DFT results

formula & symmetry & case & functional & remark & result \\
\hline
2H-SnS2 & P-3m1 & - & LDA & - & volume per atom 21.6 Å3/atom \\
BaFeRhP2 & I-4m2 & - & SevenNet-0 (machine-learned potential) & - & volume per atom 19.4 Å3/atom \\
Ti2Rh & I4/mmm & - & PBEsol & - & formation energy from the elements -0.64 eV per atom \\
Be$_3$HgTe$_4$ & P$\bar{4}$3m, cubic & (110)-plane biaxial strain: -3% & LDA & doubtful & static dielectric constant ε$_0$ 11.3 \\